La2CoPdC (P4/mmm), Cd atom occupying a Pd lattice site, 1 in every 6 substituted
functional: r2SCAN+rVV10
density of states N(E) averaged over approximately EF ± 0.4 eV: 0.515 states/eV per atom